The reaction Mo(PhEt)(PhEt·H)* + H2 → MoH(PhEt)* + PhEt·H2 on amorphous SiO2 with 4.1 OH per nm², carrying the product of O-H* + Mo(PhEt)2 → O-Mo(PhEt)(PhEt·H)* (surface cell area 1.45 nm², p = 10 Pa) was studied in transition-state theory on optB88-vdW//r²SCAN+rVV10 (remark: not checked against measurements; one patch of a glass that a learned potential made; the precursor's own reaction is doubtful; the slab has a lower form; with estimated vibrations), where its Arrhenius activation energy of desorption of the gaseous product (250 °C) equals 1.30 eV and its log10 of the rate constant of desorption of the gaseous product in s⁻¹ (250 °C) equals 5.9.
the reaction W(CH3C(CH2)(CH3)N)((CH3)3CN)* → W((CH3)3CN)* + CH3C(CH2)(CH3)N* on Si-terminated tetragonal WSi2(112) was studied in RPBE//rev-vdW-DF2 (remark: this method puts whole depositions too far uphill), where its reaction energy (each species adsorbed separately) equals -0.01 eV.
Within PBEsol on HSE06 geometries, an O vacancy adjacent to B replacing Si in sinoite (Si$_2$N$_2$O) (charge 0, spin 1/2, about C1 symmetry, nucleus: Si with 3 N at 1.73 to 1.74 Å, with the most spin) is found to have a net spin on the atom (in its Voronoi cell) of 0.623 electrons.
the reaction SiCl3N(CH3)2* → SiCl2N(CH3)2* + Cl* on Si/Ti-terminated C54-TiSi2(131) (axes a < b < c) was studied in harmonic transition-state theory on RPBE//rev-vdW-DF2 (remark: the reactant is unbound in this method, so this means little), where its log10 of the forward rate constant in s⁻¹ (200 °C) equals 8.5, its log10 of the forward rate constant in s⁻¹ (300 °C) equals 9.2 and its log10 of the forward rate constant in s⁻¹ (400 °C) equals 9.7.